DFT results

1. Cd2Mg3ZnO6 (Cm): SCAN+rVV10 (remark: doubtful: it includes the strain energy of another functional's geometry) enthalpy of mixing ΔH_mix from the P21 end members CdZn2O3 and CdMg2O3 -2.258 meV per atom